First-principles data

- Al₁₂Ru₄Zr₃ (P6₃/mmc): r2SCAN meta-GGA shear modulus 97 GPa, modulus of elasticity 240 GPa
- TlPO₃ (thallium metaphosphate) (P4̄2₁c): HSE06 hybrid DFT formation energy from the elements -1.91 eV atom⁻¹
- GdLa₃O₄Cl₄ (Pmm2): r2SCAN meta-GGA (remark: the magnetic order is undecided) total magnetic moment per atom 0.00 Bohr magnetons per atom
- SrSi₂S₅ (I4̄2d): r2SCAN meta-GGA formation energy from the elements -1.23 eV atom⁻¹
- VCrO₃ (Ibca): r2SCAN+U (remark: the magnetic order is undecided) total magnetic moment per atom 0.60 Bohr magnetons per atom
- Cd₃SbI₃ (Cmc2₁): r2SCAN+rVV10 bulk elastic modulus 16 GPa
- Al₂Zn₂Ir₃ (I4/mmm): r2SCAN meta-GGA volume 13.4 Å³/atom
- TiCu₄S₄ (R3m): HSE06 hybrid DFT total magnetic moment per atom 0.00 Bohr magnetons per atom
- Er3Ru2Ge2Si (Cmcm): r2SCAN meta-GGA volume 19.3 Å³/atom
- Ni3Ti-type Pd₃Hf, (0001) surface, sites: 2: RPA, on RPBE's structures H adsorption energy (RPA) -0.66 eV, E_ads^RPA(CO) -0.64 eV, RPA relative adsorption energy E_ad(H) − E_ad(CO) -0.02 eV
- Zn₂BeSi₃As₆ (I4̄2d): HSE06 hybrid DFT calculated band gap E_g 1.71 eV
- Sn₃Gd (Pm3̄m): r2SCAN meta-GGA shear modulus 20 GPa, modulus of elasticity 54 GPa
- LiGe₃P₃ (P4/m): r2SCAN+rVV10 bulk elastic modulus 30 GPa
- Nb₆Ba₄O₁₉ (I23): HSE06 hybrid DFT volume 15.3 Å³/atom
- VO(OH) (vanadium oxyhydroxide) (I4/m): GGA-PBEsol shear modulus 39 GPa, modulus of elasticity 103 GPa
- GaCoTh (P4/nmm): r2SCAN meta-GGA volumetric mass density 9.81 g cm⁻³, energy above the lowest-energy combination of other phases 43 meV/atom, E_coh 4.93 eV atom⁻¹, total DOS at the Fermi energy 0.38 per eV per atom
- Mo₃ScN₆ (P6₃/mcm), (0001) surface: r2SCAN meta-GGA work function φ 2.00 eV
- HfIn2SiTe (P4/nmm): r2SCAN+rVV10 shear modulus 35 GPa, modulus of elasticity 87 GPa
- Mg2ZnS3 (Cc), (010) surface: r2SCAN meta-GGA E_vac − E_VBM 6.69 eV
- CdSb₂O₄ (P4₂/mbc): r2SCAN meta-GGA hydrogenic donor binding energy 167.3 meV, effective Bohr radius of a hydrogenic donor 4.7 Å, static relative permittivity ε_r screening a point charge 9.8
- TiBa₃S₅ (I4/mcm): r2SCAN meta-GGA volumetric mass density 4.10 g cm⁻³, energy above the lowest-energy combination of other phases -6 meV/atom, E_coh 5.04 eV atom⁻¹
- Ga₄SbAsP₂ (I4̄): r2SCAN+rVV10 shear modulus 48 GPa, modulus of elasticity 120 GPa
- ordered Hg₀.₂₅Cd₀.₇₅Te (Amm2): r2SCAN+rVV10 formation energy from the elements -0.37 eV atom⁻¹
- Fe₅O₈ (P2₁/c): r2SCAN+U formation energy from the elements -1.56 eV atom⁻¹
- TaHf₃O₆ (Cmm2), (021) surface: r2SCAN meta-GGA surface energy per unit area 1.41 J/m2
- beta-FeB (Pnma), (210) surface, slab: large: r2SCAN meta-GGA meta-GGA (r2SCAN) adsorption energy for *O -0.73 eV
- Na₂W₂O₇ (sodium ditungstate) (Cmce): r2SCAN meta-GGA formation energy from the elements -2.34 eV atom⁻¹ [experimental value: formation enthalpy = -2485 kJ/mol]
- Ta₂Ba₅O₁₀ (Ama2): HSE06 hybrid DFT calculated minimum direct band gap 4.35 eV, calculated band gap with SOC 4.25 eV
- Be₄NaP₃ (Cmcm): HSE06 hybrid DFT calculated band gap E_g 1.27 eV
- Sr7Sn23Sb2O32 (P1), no spin: HSE06 hybrid DFT volumetric mass density 5.61 g cm⁻³
- Zr₂Hf₂CsN₅ (P3̄m1): r2SCAN+rVV10 shear modulus 59 GPa, modulus of elasticity 159 GPa
- HgBaSe₂ (Pca2₁), (010) surface: r2SCAN+rVV10 E_vac − E_VBM 6.14 eV